amorphous InGaZnO4, O atom (bonded to 1 Ga and 3 Zn; 2.94 Å from the defect) at an O vacancy (charge 0; the missing O was bonded to 3 In and 1 Zn; nearest metals Zn at 1.6 Å, In at 2.0 Å, In at 2.3 Å, In at 2.5 Å and Zn at 3.0 Å)
functional: DFT-r2SCAN
remark: such values missed their lab check; a learned potential made the glass
¹⁷O C_Q: 2.20 MHz
quadrupolar asymmetry parameter η_Q: 0.65

otherwise H-covered Si(001)-2×1, reaction GaCl3(g) → GaCl2* + Cl* (dissociative adsorption; GaCl2 goes to the Ge atom and Cl to the Si atom) at neighbouring atoms of two dimers in one row (bare Si and bare Ge), 2.36 nm² cell
functional: HSE06-D3(BJ)//r2SCAN+rVV10
remark: not checked against measurements
reaction energy relative to the separated reactants: -3.05 eV

layer of adsorbed C5H5 on a Ru(0001) slab, A = 1.59 nm²
functional: rev-vdW-DF2
Φ at 0.6 adsorbates per nm²: 4.74 eV
mean net charge per adsorbate from Bader analysis, coverage 0.6 per nm²: -0.31 e
Φ at 1.3 adsorbates per nm²: 4.33 eV
mean net charge per adsorbate from Bader analysis, coverage 1.3 per nm²: -0.36 e
Φ at 1.9 adsorbates per nm²: 3.97 eV
mean net charge per adsorbate from Bader analysis, coverage 1.9 per nm²: -0.41 e

wurtzite AlN (space group P63mc), Si on N's site
functional: DFT-r2SCAN
remark: the spin is unsure
Si local moment for q = +1 (PAW sphere): 0.46 Bohr magnetons